{"compound": "LiKN2", "space_group": "P42/mmc, no. 131", "method": "GGA-PBE", "density [g/cm³]": 1.83, "energy above competing phases [meV/atom]": 216, "cohesive energy [eV/atom]": 3.24, "states at Fermi level [per eV per atom]": 0.50}